Calculated properties

compound & space group & functional & heat of formation [eV per atom] \\
\hline
ZnInAsS & R3m, no. 160 & r²SCAN+rVV10 & -0.55 \\
X2-scandium oxyorthosilicate & - & PBE0 & -3.45 \\